First-principles data

Ba2InO3Br (100) [No. 129] (10.6 Å film) was studied in HSE, where its E_surf equals 0.66 J m-2.
Within r2SCAN+SOC, the Zr_Hf defect (4-fold site) in Hf6PdAs2 (hafnium palladium arsenide) [No. 157] (1 in 18) (remark: doubtful: it includes the strain energy of another functional's geometry) is found to have a ΔE_sub of -0.03 eV.
Within MACE-MPA-0 (machine-learned potential), the (100) surface of In2Al3P5 [C2] (17.8 Å film) is found to have an E_surf of 0.96 J m-2.
A neutral Si vacancy in NiSi2 [I4/mmm] (under -0.75% of biaxial strain in the (001) plane, 24-atom cell) was studied in GGA-PBEsol, where its density of states N(E) averaged over approximately EF ± 0.4 eV equals 0.272 states/eV per atom.
A thin (101)-oriented layer of BaRu2As2 (barium ruthenium arsenide) (about 8 Å thick (on the ordered crystal's own axes), with P for the outermost As) was studied in LDA, where its density of states N(E) averaged over approximately EF ± 0.2 eV equals 0.808 states/eV per atom.
CaMgSi2P4 (100) [No. 82] (12.6 Å film) was studied in GGA-PBEsol, where its average nearest-neighbour interatomic distance equals 2.329 Å, its separation of the film's two opposite outermost atomic planes equals 12.40 Å and its closest atom–atom distance equals 2.163 Å.
Within SCAN, Ba4Si2Te5S3 [P1] is found to have a directionally averaged hole effective mass (harmonic mean) of 1.179 mₑ.
Within GGA-PBEsol, the Re_Ti defect in titanium(II) sulfide [No. 187] (1 in 18) is found to have a density of states N(E) averaged over approximately EF ± 0.4 eV of 0.389 states/eV per atom.
the Y-Fe-Al-Ga compound Y2FeAl2Ga4 [No. 139] was studied in GGA-PBEsol, where its formation energy per atom equals -0.52 eV/atom.
A (100) slab of Ca2CuF8 (calcium copper fluoride) [No. 12] (4.4 Å film) was studied in PBEsol+D3(BJ), where its ionization potential (IP) equals 6.04 eV.
WMoSeTe3 [Pmn21] was studied in LDA, where its directionally averaged hole effective mass (harmonic mean) equals 1.487 mₑ.
Sc2IrCo3 [R-3m] was studied in PBEsol+SOC, where its density of states N(E) averaged over approximately EF ± 0.4 eV equals 1.273 states/eV per atom.
Within optB88-vdW, a (10-10) film of Zr3CoNi2Al3 (about 12 Å thick (on the ordered crystal's own axes), with Fe for the outermost Ni) is found to have a magnetic moment per atom of 0.00 μB/atom.
A (010) slab of W-Mo-Co compound W2Mo2Co [No. 8] (4.7 Å film) was studied in r²SCAN, where its density of states N(E) averaged over approximately EF ± 0.2 eV equals 0.867 states/eV per atom, its spin polarization P close to the Fermi level equals -4.23 % and its maximum local spin moment equals 1.823 μB.
Within r²SCAN, the (100) surface of AgAl3 [P4/nmm] (5.7 Å film) is found to have a vacuum work function of 4.12 eV.
Within r²SCAN, NaGeBiTe3 [No. 156] is found to have an effective mass of electrons of 0.21 mₑ.